DFT results

| compound | space group | system | theory | remark | result |
|---|---|---|---|---|---|
| 4H-SiC | P63mc | B on Si's site next to interstitial H, 4H polytype, charge 0, C3v symmetry, local vibrational mode: the 2nd highest of 3, in a phonon gap | DFT-r2SCAN | its lab check passed, but had no case like this | Δω_harm (H→D at the defect) -11.3 cm-1; harmonic H/D frequency ratio with the defect's H replaced by D 1.017; Δω_harm (¹¹B→¹⁰B at defect B) 3.9 cm-1; change in harmonic vibrational frequency when carbon-13 replaces one carbon-12 atom 1.09 Å from the defect's hydrogen -11.6 cm-1 |
| isolated slab with 7 metal-atom layers built from bulk ferroelectric Pca21 HfO2 in the (010) orientation | - | polar along c, both faces bare | r2SCAN+rVV10 | this method missed its lab check | bulk-referenced out-of-plane strain between cation planes 1 and 2 (labeled from the higher-vacuum-level side) -3.4 %; bulk-referenced out-of-plane strain between cation planes 2 and 3 (labeled from the higher-vacuum-level side) 0.2 %; bulk-referenced out-of-plane strain between cation planes 3 and 4 (labeled from the higher-vacuum-level side) -0.6 %; bulk-referenced out-of-plane strain between cation planes 4 and 5 (labeled from the higher-vacuum-level side) 0.1 %; bulk-referenced out-of-plane strain between cation planes 5 and 6 (labeled from the higher-vacuum-level side) -2.2 %; bulk-referenced out-of-plane strain between cation planes 6 and 7 (labeled from the higher-vacuum-level side) 5.1 % |
| an O vacancy holding two H in amorphous In-Ga-Zn oxide (In:Ga:Zn = 10:1:1) | - | mean over sites | HSE06 + transition-state theory with r2SCAN prefactors | a learned potential made the glass; not checked against measurements; in r2SCAN it would probably ionise first at some sites | log10 k_hop(100 °C) in s⁻¹, minimum-E_a H migration between metal cations, defect charge 0 -0.2; log10 k_hop(250 °C) in s⁻¹, minimum-E_a H migration between metal cations, defect charge 0 3.6; log10 k_hop(400 °C) in s⁻¹, minimum-E_a H migration between metal cations, defect charge 0 5.6 |
| gas-phase insertion reaction of SiF2 with PtCl2(CO)2 giving Pt(SiClF2)Cl(CO)2 | - | - | ωB97X-D3(BJ) | - | reacting Pt-Cl bond length in reactant 1 2.28 angstrom; BO_Mayer(Pt–Cl) of the reacting bond in reactant 1 0.81; net charge on the Pt atom in reactant 1 by Hirshfeld partitioning 0.33 e |
| isolated Zr atom on free-standing monolayer 1H-MoS2 containing a tilt grain boundary of misorientation angle 21.8° made of 5- and 7-membered rings with S-S homoelemental bonds | - | - | RPBE on r2SCAN+rVV10 geometries | the same calculation in r2SCAN+rVV10 missed its lab check | binding energy at the most stable site, relative to the free atom (positive = bound) 6.98 eV; saddle-point energy for permeation relative to the free atom -5.52 eV; energy relative to an adatom on the pristine sheet at its deepest site -4.45 eV; E_TS for penetration vs. adatom on the pristine sheet -2.99 eV |
| beta-trisilicon tetranitride | - | N on the Si site, total spin moment of 1 μB in the -2 charge state and 0 μB in the -3 charge state | HISS | such values missed their lab check | Franck–Condon relaxation energy in charge state -2 after a vertical transition from charge state -3 2.22 eV; Huang–Rhys factor in charge state -2, starting from the geometry of charge state -3 38; effective phonon frequency ħΩ for charge state -2 in the -2/-3 configuration coordinate diagram 55 meV; Franck–Condon relaxation energy in charge state -3 after a vertical transition from charge state -2 1.81 eV; Huang–Rhys factor in charge state -3, starting from the geometry of charge state -2 24; effective phonon frequency ħΩ for charge state -3 in the -2/-3 configuration coordinate diagram 71 meV |
| amorphous InGaZnO_x (In/Ga/Zn molar ratio 2/1/2) | - | nearest metal to an H on metal at an O vacancy holding one H (charge -1; with two electrons trapped on metals) | DFT-r2SCAN | such values missed their lab check, which had only other elements; a learned potential made the glass; most sites may ionize in a larger cell; some sites aren't minima in HSE06; some sites include a lasting rearrangement of the glass; most sites are probably less stable than at charge +1 | ¹¹⁵In C_Q magnitude (mean of 5 In sites) 296 MHz; lower end of the range of ¹¹⁵In C_Q magnitudes at 5 indium sites 177 MHz; maximum magnitude of the ¹¹⁵In quadrupolar coupling constant C_Q over 5 In sites 501 MHz; ¹¹⁵In NQCC (C_Q) magnitude scatter (1σ, N = 5 In sites) 136 MHz |
| isolated neutral H–Sn atom pair | - | lowest state identified, spin-unrestricted SCF | scalar-relativistic Hartree-Fock | unlike r2SCAN's | number of spin-up minus spin-down electrons with the atoms 0.9 Å apart 3 |
| amorphous Al2O3 with 7.2 OH/nm² | - | reaction O-[C4H12NSi]* + HfCl4 → O-HfCl3* + [C4H12NSi]Cl at a full inhibitor layer of bis(dimethylamino)dimethylsilane (bound by SiMe2(NMe2)2 + H* → SiC4H12N* + C2H7N; 1.8 per nm²), less one molecule per cell,, A = 1.11 nm² per cell | ωB97M-V//r2SCAN+rVV10 | not checked against measurements; one patch of a glass that a learned potential made; the slab has a lower form | adsorbed-product state energy with respect to the isolated reactants -1.01 eV; ΔE_r for non-interacting reactants going to non-interacting products 0.09 eV |
| otherwise Cl-covered Ge(001)-2×1 | - | reaction SiH3CH3(g) → SiH2CH3* + H* (dissociative adsorption) at the two atoms of one dimer (bare Ge and bare Ge), 2.56 nm² cell | rev-vdW-DF2//r2SCAN+rVV10 | not checked against measurements | adsorption energy before reaction (negative if bound) -0.82 eV; overall reaction energy, from the separated reactants to the product -1.40 eV |
| the product complex of the gas-phase abstraction NbF5 + SiCl3 → NbF4 + SiCl3F | - | doublet | ωB97X-D3(BJ) | - | ΔS with respect to the free reactants at 298 K and 1 bar -136.2 J/(mol K); Hirshfeld group charge Q of the atoms originating from the first reactant -0.26 e; net spin population on the first reactant fragment 1.00 |
| one rhenium atom on an unsupported, defect-free monolayer of 1T-HfS2 | - | at the saddle point for penetration through the sheet | r2SCAN+rVV10 | - | out-of-plane distance from the center plane of the sheet 0.42 angstrom; Bader charge on the Re atom 0.16 e; m_Hirshfeld(Re) 0.58 μ_B; total magnetization 1 μ_B; distance of closest approach between Re and S atoms 2.36 angstrom; distance of closest approach between Re and Hf atoms 2.53 angstrom |
| amorphous Ga-Zn oxide (Ga:Zn = 5:1) | - | Ga atom (bonded to 4 O; 3.31 Å from the defect) at an O vacancy holding one H (charge -1; as H on metal; the missing O was bonded to 3 Ga; nearest metals Ga at 1.5 Å, Ga at 1.7 Å, Ga at 1.9 Å, Ga at 3.3 Å and Ga at 3.5 Å) | DFT-r2SCAN | not checked against measurements; a learned potential made the glass; metals trap two of the electrons, and in HSE06 such forms are almost never as stable as charge +1; without the cell's charged background, about 0.2 eV higher per unit of positive charge; with the core hole its sign may differ | initial-state Ga 1s core-level shift (CLS) from the mean Ga binding energy in the defect-free film 0.12 eV; initial-state ΔBE(Ga 1s) vs. the same atom without the defect -0.22 eV |
| Ta(CH3NCH2)_ads → Ta_ads + CH3NCH2_ads step on the Si-terminated TaSi2(10-12) surface | - | - | rev-vdW-DF2 | - | Ta–N distance in the transition state, breaking bond 3.07 angstrom; rigid-slab imaginary frequency at the first-order saddle point, given as a positive number 114 cm-1; total net Bader charge of the adsorbed species in the TS geometry -0.43 e; zero-point energy contribution to the forward activation barrier -0.01 eV |
| gaseous PCl2(NEtMe) | - | name: dichloro(ethylmethylamino)phosphine | ωB97M-V//ωB97X-D3(BJ) | not checked against measurements | vertical ionization energy 9.24 eV; EA (adiabatic) 0.76 eV; E(neutral) − E(anion) at the anion's equilibrium geometry 3.07 eV |
| vanadium disilicide | P6222 | native Si interstitial, most favourable hollow-site position identified, excluding dumbbell configurations | r2SCAN + dilute-defect thermodynamics | not checked against measurements | Arrhenius formation energy at 300 °C at exact stoichiometry 4.56 eV; apparent defect formation energy at 300 °C, 0.2 at.% excess Si 3.52 eV; apparent defect formation energy at 300 °C, 0.2 at.% excess V 5.25 eV |